First-principles data

With RPBE//rev-vdW-DF2, we obtain for Al(C2H5)Cl(a) → AlCl(a) + C2H5(a), NiAl(110), Al/Ni termination an activation barrier relative to the adsorbed reactant of 0.86 eV.
Calculations on aniline adsorbed on bare monoclinic WO3(001) (molecularly adsorbed at 0.92 per nm²) with HSE06-D3//r2SCAN+rVV10 yield an Ead (negative values indicate attraction to the surface) of -1.50 eV.
With optB88-vdW//rev-vdW-DF2, we obtain for Ir(EtCp)(cod) adsorbed on Si-terminated IrSi(011) (axes b < a < c) (cod: 1,5-cyclooctadiene) (remark: the same calculation in rev-vdW-DF2 missed its lab check) an adsorption energy, with more negative values meaning stronger binding of -1.50 eV and a formation energy relative to Ir(s), CH4(g) and H2(g) of 13.87 eV.
Calculations on substitutional H at a top-layer Si site of the Si-terminated CoSi2(111) surface (H sits at the side of the vacancy, whose formation is included) with BEEF-vdW on rescaled rev-vdW-DF2 geometries (remark: the same calculation in rev-vdW-DF2 missed its lab check on pure metals; the thin clean slab is slightly more stable with its upper planes slid; metastable, as the impurity lies lower away from the site) yield a substitution energy (H taken from gaseous ½ H2, Si returned to solid Si) of 1.37 eV and an energy of segregation from the corresponding site 6.1 Å deep to this site (negative if favorable) of -0.81 eV.
Calculations on an O atom (bonded to 1 In, 1 Ga and 2 Zn; 3.19 Å from the defect) at an O vacancy (charge 0; the missing O was bonded to 2 In and 1 Ga; nearest metals Ga at 1.8 Å, In at 1.8 Å, In at 2.7 Å, Ga at 2.9 Å and Zn at 3.3 Å) in amorphous InGaZnO4 of low density (5.53 g/cm³) with HSE06 on r2SCAN geometries (remark: such values missed their lab check; a learned potential made the glass) yield a nuclear quadrupole coupling constant C_Q of ¹⁷O of -4.31 MHz.
With HSE06, we obtain for Ni_i in sapphire (Al2O3) (q = +2, spin state 2S = 2) an on-site force constant of Ni along the softest direction of 23.2 eV/Å², an intermediate principal value of the onsite force-constant tensor Φii of the nickel atom of 23.2 eV/Å² and a maximum principal value of the onsite force-constant tensor Φii of the nickel atom of 32.5 eV/Å².
Calculations on the aqueous protolytic equilibrium [Al(HO2)(H2O)5]²⁺ ⇄ [Al(HO2)(OH)(H2O)4]⁺ + H⁺ (ligand, in any protonation state: peroxide) with PBE0-D3(BJ)/SMD//B3LYP-D4 with no outer waters and a literature proton hydration energy (remark: the same calculation in ωB97M-V/SMD missed its lab check; the method's mean absolute error on like measurements is 4.1 log units) yield a pK_a at 25 °C of 1.8.
Calculations on FE Hf0.5Zr0.5O2 (orthorhombic, Pca21, (001) orientation) contacted on both sides by TaN(001) electrodes shorted together (ordered alloy, 8 cation layers thick, TaN (NaCl structure) strained to the film's in-plane lattice, single-domain state, abrupt interfaces, polarization zero at cubic fluorite) with PBEsol on r2SCAN+rVV10 geometries (remark: the same calculation in r2SCAN+rVV10 missed its lab check; the electrode is strained by up to 6.9%; includes any change in the interface's bonding) yield an n-type SBH difference between polarization states (away from minus toward the electrode) of 0.26 eV.
Calculations on a pair of neutral K and Tc atoms in vacuum (projectile: Tc, target: K at rest, energy: lab frame, scattering: classical, potential: repulsive part, state: lowest found) with scalar-relativistic r2SCAN (remark: not checked against measurements) yield a cross-section for nuclear stopping at an energy of 350 eV of 564 eV Å², a cross-section for nuclear stopping at an energy of 1051 eV of 1040 eV Å², a cross-section for nuclear stopping at an energy of 3504 eV of 1840 eV Å² and a cross-section for nuclear stopping at an energy of 10512 eV of 2700 eV Å².
With HSE06, we obtain for chlorine interstitial (Cl_i) in amorphous In-Ga oxide with In:Ga = 3:1 (site that at charge -1 holds Cl as chloride bridging three In cations at 2.63, 2.72 and 2.84 Å, Fermi energy at the conduction band bottom, half of one Cl2 molecule as reference) (remark: a learned potential made the glass; not checked against measurements; one site in one model) an E^f (q = -1) of 0.11 eV.
With transition-state theory on r2SCAN+rVV10, we obtain for the reaction GeCl4 → GeCl3* + Cl* (opening one of the surface's Si-Si bonds) on Cl-terminated Si(100)-(2×1), one Cl per surface dimer atom (A = 1.18 nm², P = 10 Pa) (remark: this method missed its lab check on sticking probabilities; a higher saddle may lie on the way; its electronic state is in doubt; the saddle covers only part of the step) an Arrhenius activation energy at 250 °C, relative to the adsorbed state of 2.18 eV, a lg(A/s⁻¹) for the forward reaction of the adsorbed reactant, T = 250 °C of 12.2, a common logarithm of the forward reaction rate coefficient (per second, from the adsorbed state) at 250 °C of -8.7, a log10 kr (reverse reaction, kr in s⁻¹) at 250 °C of 6.9 and a log10 of the one-way (forward) rate per site in s⁻¹ at 250 °C, with no reverse reaction of -18.6.
Calculations on O_As in GaAs (q = -1, O relaxed off-site, no electron–phonon scattering) with HSE06 (partly with r2SCAN force constants) + T-matrix and Boltzmann transport (remark: the same calculation in r2SCAN missed its lab check on dopants that give free carriers; the defect's scattering is probably a little low; from a small supercell, whose images affect the defect strongly) yield a number density of defects degrading the 300 K lattice thermal conductivity by 10% of 2.5e+18 per cm³ and a number density of defects degrading the 300 K lattice thermal conductivity by 50% of 4e+19 per cm³.
With LDA, we obtain for wurtzite GaN containing 41.7 at.% lanthanum relative to total cations (cell and ions relaxed to zero stress, single Ga28La20N48 SQS cell) (remark: not checked against measurements) a cell length a of 3.480 Å and a lattice parameter c of 5.526 Å.
Calculations on the etch step (*O)2SiF2 + HF(g) → (*O)SiF3 + *OH (HF breaking the Si-O back bond, with a neighbouring group of the surface as the proton's relay; once the site has reacted with 1 HF) on a-SiO2 surface, OH coverage 4.1 nm⁻² (starting geometry around one Si atom: Si-F bonds of 1.57 and 1.58 Å, Si-O bonds of 1.59 and 1.61 Å, in a cell of 1.45 nm²) with ωB97M-V//r2SCAN+rVV10 with a CCSD(T) cluster correction (remark: not checked against measurements; one patch of a glass that a learned potential made; one site of one small amorphous model; the surface is metastable, as it has a lower form) yield an adsorption energy E_ads prior to reaction, with negative values for exothermic adsorption of -0.59 eV and a reaction energy ΔEr from the isolated reactants to the product of -0.38 eV.
Calculations on the gas-phase dissociation Zr(NMe2)3⁻ → Zr(NMe2)2⁻ + NMe2 with ωB97M-V//ωB97X-D3(BJ) (remark: not checked against measurements; more diffuse functions might bind the anion more) yield a ΔE_diss(0 K) of 3.57 eV.
With r²SCAN, we obtain for Bi_i in amorphous SiO2 (for q = +3, averaged over cells with only the lowest-energy site of each counted) (remark: this method missed its lab check; a learned potential made the glass) a shortest Bi–X distance (X = any atom) of 2.15 Å.
Calculations on Br atom loss from gaseous CBr3 to form CBr2 with B2GP-PLYP-D3(BJ)//ωB97X-D3(BJ) (remark: not checked against measurements) yield an energy required to break the bond at T = 0 K of 2.36 eV.
With HSE06, we obtain for an Al atom (bonded to 4 O at 1.72 to 1.81 Å; 5.8 Å into the amorphous Al2O3 from the interface) in a stack of Al2O3 film on the Ga-terminated GaSb(001) substrate (remark: one small model of the interface) an IAO partial charge on Al in the ground state of 1.35 e.
With r2SCAN-D4/SMD//B3LYP-D4, we obtain for the aqueous cleavage of the Si-N bond of SiH3-NHSiH3 (a cluster model of hydrogen-rich nitride or polysilazane) by H3PO4 (3 further explicit waters, etchant at 1 mol/L, direct path with no adduct) (remark: this method missed its lab check; the change with temperature is unreliable; ωB97M-V's Si-N barriers are far below those from measured etch rates) a common logarithm of the transition-state theory (TST) rate per bond per second in 1 molar etchant at 80 °C of 3.7 and a common logarithm of the transition-state theory (TST) rate per bond per second in 1 molar etchant at 160 °C of 3.6.
Calculations on AlH(CH3)2F on the γ-TiAl(110) surface terminated by Al with r2SCAN+rVV10//rev-vdW-DF2 (remark: the same calculation in rev-vdW-DF2 missed its lab check; some starts fell apart, so it may be short-lived; the slab's lower magnetic state isn't used) yield a formation energy ΔEf with respect to solid aluminum and gaseous CH4, HF and H2 of -1.59 eV.
With r²SCAN, we obtain for antipolar Pbca-Hf0.5Zr0.5O2 with 6.25% of the host cations replaced by magnesium and 3.12% of the oxygen sites left vacant to compensate (cell and ions relaxed to zero stress, single Hf15Zr15Mg2O62 SQS cell) (remark: not checked against measurements) a relative energy (polar Pca2_1 phase = 0) of -8.3 meV per formula unit.
Calculations on gaseous GaCl2(AsH3) (name: (arsine)dichlorogallium) with ωB97X-D3(BJ) yield a vibrational zero-point energy of 0.733 eV, a smallest harmonic wavenumber of 45 cm-1 and a max. harmonic vib. freq. of 2349 cm-1.
Calculations on a pair of neutral Cs and Lu atoms in vacuum (in the lowest electronic state located) with scalar-relativistic r2SCAN yield an E(HOMO) at a distance of 2.6 Å of -2.53 eV, an E(HOMO) at a distance of 2.8 Å of -2.44 eV, an E(HOMO) at a distance of 3 Å of -2.31 eV and an E(HOMO) at a distance of 3.25 Å of -2.16 eV.
Calculations on t-phase Hf0.5Zr0.5O2 (space group P42/nmc) with 3.12 cation% La and 3.12 cation% Ta (cell and ions relaxed to zero stress, single Hf15Zr15LaTaO64 SQS cell) with HSE06 (remark: not checked against measurements) yield an orientationally averaged ε∞ of 4.60.
Calculations on perovskite SrTiO3 with 1 La for Sr and 1 Al for Ti in 4 formula units (lowest arrangement found, (111) film at 0% biaxial strain, space group P1, pseudocubic axes a ≤ b ≤ c, single domain at 0 K and fixed strain) with LDA (remark: the same calculation in r2SCAN+rVV10 missed its lab check; a very soft mode makes the permittivity uncertain normal to the film; functionals disagree on how polar it is; for one orientation of the dopants; the cell is polar, so this may be a frozen ferroelectric's response; omits the quantum motion that keeps real SrTiO3 non-polar) yield a lowest principal static dielectric constant of 52.7, a middle eigenvalue of ε_static of 79.4 and a static dielectric constant κ along the highest-permittivity principal axis of 153.
Calculations on the gas-phase dissociative electron attachment e⁻ + TiEtCl2 → TiEtCl⁻ (rearranged) + Cl with r2SCAN-D4//ωB97X-D3(BJ) (remark: not checked against measurements; a ground state's spin is unsure) yield a thermochemical reaction threshold ΔE(0 K) of 4.22 eV.
Calculations on the aqueous cleavage of the Si-H bond of SiH(SiH3)2-H (a cluster model of silicon) by F⁻ with NH4⁺ (reactants plus 3 explicit H2O, preformed etchant complex conc. 1 M, associative mechanism) with B3LYP-D4/C-PCM (remark: this method missed its lab check) yield a free energy rise between the two structures that determine the ωB97M-V barrier (25 °C) of 113.2 kJ mol⁻¹.
Calculations on single Ti adatom on a freestanding 1T-PtS2 monolayer with HSE06 (remark: the same atoms are lower as another defect; the spin is unsure; such sites, shapes and spins missed their lab check) yield a μ_spin, net, at charge +1 of 1 μ_B.
With LAK ΔSCF on r2SCAN geometries, we obtain for an O atom (bonded to 2 Hf at 2.08 to 2.14 Å and 1 Ti at 2.08 Å; 2.5 Å from the defect's centre; 2.0 Å into the monoclinic HfO2(010) from the electrode's outer plane) at an O vacancy (2.0 Å into the monoclinic HfO2(010) from the electrode's outer plane) in a stack of monoclinic HfO2(010) sandwiched between TiN(001) electrodes with an excess of 3.7 O atoms/nm² (remark: atoms' shifts narrowly missed their lab check; one small model of the interface; a lower structure may be missing) a defect-induced shift in the O 1s binding energy of the same atom of 0.11 eV.
Calculations on Sn_Hf in monoclinic HfO2 (P2_1/c) (charge +1, spin 1/2, about C1 symmetry, nucleus: Sn with 7 O at 2.03 to 2.33 Å, part of the defect, 2.16 Å from the atom with the most spin) with DD-PBE0 on HSE06 geometries yield a net spin within the atom's Voronoi cell of -0.006 electrons.
With ωB97X-D3(BJ), we obtain for gaseous Sn(NMe2)⁻ (triplet, anion of: (dimethylamido)tin) a Sn partial atomic charge (Hirshfeld) of -0.51 e, a Hirshfeld partial charge of the N(CH3)2 ligand of -0.49 e, a Hirshfeld atomic spin population of tin of 1.78 and a Hirshfeld spin population on the dimethylamido ligand of 0.22.
With LAK on r2SCAN geometries, we obtain for an O atom (neighbours Ga at 1.87 Å (which has 3 O), Ga at 1.88 Å (5 O), Ga at 1.94 Å (5 O); 3.18 Å from the defect) at an O vacancy (charge +1; the missing O was bonded to 1 In and 3 Ga; nearest metals Ga at 1.9 Å, Ga at 2.2 Å, Ga at 2.3 Å, In at 2.5 Å and Ga at 3.4 Å) in amorphous In-Ga oxide (In:Ga = 1:5) (remark: a learned potential made the glass; this form is never the stable one in HSE06) a l = 0 component of the spin population in the atom's PAW augmentation sphere of 0.008 electrons and an α minus β p-electron population in the atom's PAW sphere of 0.042 electrons.